Simulation summary

According to DFT-PBE, InAlSbAs [Pmm2] has a density of 4.737 g/cm³, a mean distance to the nearest neighbour of 2.617 Å, a lattice constant a of 4.348 Å, a lattice constant b of 4.397 Å, a lattice constant c of 6.206 Å and a mean distance from the Al site to its 4 nearest neighbours of 2.613 Å.
According to DFT-PBEsol, MgAg6Cl8 [Fm-3m, #225] (+0.8% equibiaxial strain in (110)) has a density of 4.939 g/cm³, a mean distance to the nearest neighbour of 2.620 Å, a shortest distance from Cl to its first shell of neighbours of 2.519 Å, a longest distance from Cl to its first shell of neighbours of 2.765 Å and a strain normal to the (110) plane of -1.170 %.
At the DFT-PBEsol level, zinc-blende HfN shows a density of 11.01 g/cm³, a mean distance to the nearest neighbour of 2.113 Å, a lattice constant a of 4.879 Å and a shortest distance from Hf to another atom of 2.113 Å. When HfN (Fm-3m) is measured, the density is 14 g/cm³.
At the DFT-r2SCAN level, Be2ZnH6 [C222] shows a density of 1.657 g/cm³, a mean distance to the nearest neighbour of 1.443 Å, a lattice constant a of 4.480 Å, a lattice constant b of 8.079 Å, a lattice constant c of 4.954 Å and a mean distance from the H site to its first shell of neighbours of 1.421 Å.
At the DFT-PBEsol level, ordered Ga0.5In0.5N [Cmmm, #65] shows a density of 7.986 g/cm³, a mean distance to the nearest neighbour of 2.161 Å, a lattice constant a of 6.274 Å, a lattice constant b of 12.55 Å, a lattice constant c of 4.491 Å and a mean distance from the Ga site to its 6 nearest neighbours of 2.181 Å.
At the DFT-PBEsol level, Cs2CdSnCl6 [P4/mmm, #123] shows a density of 3.791 g/cm³, a mean distance to the nearest neighbour of 2.849 Å, a lattice constant a of 5.408 Å, a lattice constant c of 10.63 Å and a mean distance from the Cd site to its 6 nearest neighbours of 2.647 Å.
At the rev-vdW-DF2 level, In2NP [P-6m2, #187] shows a density of 5.295 g/cm³, a mean distance to the nearest neighbour of 2.331 Å, a lattice constant a of 4.037 Å, a lattice constant c of 6.102 Å and a mean distance from the In site to its 3 nearest neighbours of 2.331 Å.
According to DFT-PBE, In3B3N5As [P3m1, #156] has a density of 5.852 g/cm³, a mean distance to the nearest neighbour of 1.852 Å, a lattice constant a of 3.240 Å, a lattice constant c of 16.29 Å and a mean distance from the N site to its first shell of neighbours of 1.920 Å.
At the DFT-PBE level, Ru4Ir [I4/mmm, #139] shows a density of 14.20 g/cm³, a mean distance to the nearest neighbour of 2.681 Å, a lattice constant a of 2.699 Å, a lattice constant c of 19.14 Å and a mean distance from the Ir site to its 12 nearest neighbours of 2.715 Å.
At the DFT-PBE level, Nb4Pt3P8 [P-4m2] shows a density of 8.540 g/cm³, a mean distance to the nearest neighbour of 2.531 Å, a lattice constant a of 3.638 Å, a lattice constant c of 17.70 Å and a mean distance from the Pt site to its first shell of neighbours of 2.521 Å.
According to DFT (LDA), TiGe [P63/mmc, #194] has a density of 4.939 g/cm³, a mean distance to the nearest neighbour of 2.479 Å, a lattice constant a of 4.344 Å, a lattice constant c of 4.959 Å and a mean distance from the Ti site to its 4 nearest neighbours of 2.494 Å. Experiment gives TiGe (orthorhombic, Pmm2) a density of 5.86 g/cm³.
According to DFT-PBE, GeNbO4 [R-3m, #166] has a density of 6.170 g/cm³, a mean distance to the nearest neighbour of 2.099 Å, a lattice constant a of 3.575 Å, a lattice constant c of 16.74 Å and a mean distance from the Ge site to its 8 nearest neighbours of 2.190 Å.
At the DFT-PBEsol level, TaNbCN [R3m] shows a density of 11.49 g/cm³ and a mean distance to the nearest neighbour of 2.180 Å.
At the DFT-PBEsol level, KScHf2O6 [Amm2, #38] shows a density of 6.585 g/cm³, a mean distance to the nearest neighbour of 2.081 Å, a lattice constant a of 8.130 Å, a lattice constant b of 5.642 Å, a lattice constant c of 5.904 Å and a mean distance from the Sc site to its 11 nearest neighbours of 2.685 Å.
According to DFT-PBEsol, Ti6IrCu [Pm-3, #200] has a density of 7.473 g/cm³, a mean distance to the nearest neighbour of 2.540 Å, a lattice constant a of 4.941 Å and a mean distance from the Cu site to its 12 nearest neighbours of 2.761 Å.
At the DFT-PBEsol level, Bi2FeAlS6 [R3, #146] shows a density of 5.490 g/cm³, a mean distance to the nearest neighbour of 2.438 Å, a lattice constant a of 6.599 Å, a lattice constant c of 16.68 Å and a mean distance from the S site to its first shell of neighbours of 2.402 Å.
According to DFT (LDA), ordered Na0.5K1.5S [Fd-3m, #227] has a density of 2.021 g/cm³, a mean distance to the nearest neighbour of 3.038 Å, a lattice constant a of 13.90 Å and a mean distance from the K site to its 2 nearest neighbours of 3.000 Å.
According to DFT-PBEsol, PbSc2SnO6 [R32, #155] has a density of 6.576 g/cm³, a mean distance to the nearest neighbour of 2.040 Å, a lattice constant a of 5.639 Å, a lattice constant c of 14.08 Å and a mean distance from the Sc site to its 6 nearest neighbours of 2.112 Å.
According to DFT (LDA), PbSrTi2O6 [Fm-3m] has a density of 6.937 g/cm³, a mean distance to the nearest neighbour of 2.099 Å, a lattice constant a of 7.752 Å and a mean distance from the Pb site to its 12 nearest neighbours of 2.741 Å.
At the rev-vdW-DF2 level, Sn2HfS5Se [P3m1, #156] shows a density of 5.199 g/cm³, a mean distance to the nearest neighbour of 2.595 Å, a lattice constant a of 3.689 Å, a lattice constant c of 17.76 Å and a mean distance from the Hf site to its 6 nearest neighbours of 2.559 Å.
According to PBE+D3(BJ), TaReS3Se [P3m1] has a density of 8.235 g/cm³, a mean distance to the nearest neighbour of 2.445 Å, a lattice constant a of 3.276 Å, a lattice constant c of 11.77 Å and a mean distance from the Re site to its 6 nearest neighbours of 2.454 Å.
According to DFT-PBE, K2AgF4 [C2/m, #12] has a density of 3.479 g/cm³, a mean distance to the nearest neighbour of 2.341 Å, a lattice constant a of 12.05 Å, a lattice constant b of 3.581 Å, a lattice constant c of 6.690 Å and a β of the conventional cell of 120.0 °.
At the DFT-PBE level, ordered Hf0.5Zr0.5Si2 [F222, #22] shows a density of 6.424 g/cm³, a mean distance to the nearest neighbour of 2.653 Å, a lattice constant a of 5.089 Å, a lattice constant b of 8.668 Å, a lattice constant c of 8.955 Å and a mean distance from the Zr site to its 10 nearest neighbours of 2.830 Å.
According to DFT-r2SCAN, beta-quartz GeO2 has a density of 3.527 g/cm³, a mean distance to the nearest neighbour of 1.731 Å, a lattice constant a of 5.373 Å, a lattice constant c of 5.910 Å and a shortest distance from Ge to another atom of 1.731 Å. Experiment gives GeO2 (phase not stated) a density of 4.3 g/cm³.
According to DFT-PBE, Zn6AlSn [R-3m, #166] has a density of 6.172 g/cm³, a mean distance to the nearest neighbour of 2.666 Å, a lattice constant a of 4.320 Å, a lattice constant c of 26.86 Å and a mean distance from the Sn site to its 8 nearest neighbours of 2.946 Å.
At the DFT-PBEsol level, Al3P2As [Cm, #8] shows a density of 2.841 g/cm³, a mean distance to the nearest neighbour of 2.381 Å, a lattice constant a of 6.781 Å, a lattice constant b of 11.74 Å, a lattice constant c of 6.781 Å and a β of the conventional cell of 109.5 °.
According to DFT-PBEsol, PdReS4 [Imma, #74] has a density of 6.092 g/cm³, a mean distance to the nearest neighbour of 2.372 Å, a lattice constant a of 6.244 Å, a lattice constant b of 7.166 Å, a lattice constant c of 10.26 Å and a mean distance from the Re site to its 6 nearest neighbours of 2.367 Å.
At the DFT (LDA) level, YGa3N4 [Pm-3m, #221] shows a density of 6.816 g/cm³, a mean distance to the nearest neighbour of 2.209 Å, a lattice constant a of 4.419 Å and a mean distance from the Ga site to its 6 nearest neighbours of 2.209 Å.
At the DFT-PBEsol level, KTiZr2O6 [P4/mmm, #123] shows a density of 4.571 g/cm³, a mean distance to the nearest neighbour of 2.169 Å, a lattice constant a of 4.033 Å, a lattice constant c of 8.162 Å and a mean distance from the Ti site to its 12 nearest neighbours of 2.662 Å.
At the DFT-PBE level, Hf2SiMoN4 [P4mm, #99] shows a density of 10.16 g/cm³, a mean distance to the nearest neighbour of 2.100 Å, a lattice constant a of 3.124 Å, a lattice constant c of 8.992 Å and a mean distance from the Si site to its 6 nearest neighbours of 2.195 Å.
At the DFT-PBEsol level, LiGaHf2O6 [Pmm2, #25] shows a density of 6.647 g/cm³, a mean distance to the nearest neighbour of 1.987 Å, a lattice constant a of 3.410 Å, a lattice constant b of 7.912 Å, a lattice constant c of 4.904 Å and a mean distance from the Ga site to its 8 nearest neighbours of 2.278 Å.
According to DFT-PBEsol, Au2Ag [P63/mmc] has a density of 16.21 g/cm³, a mean distance to the nearest neighbour of 2.705 Å, a lattice constant a of 4.641 Å, a lattice constant c of 5.510 Å and a mean distance from the Ag site to its 11 nearest neighbours of 2.875 Å.